Simulation summary

With HSE06, we obtain for a Sn-for-Al substitution (Sn$_{Al}$) in hexagonal AlB$_2$ in No. 191 (1 in 8) an electronic density of states near the Fermi level (within about 0.4 eV) of 0.125 states/eV per atom.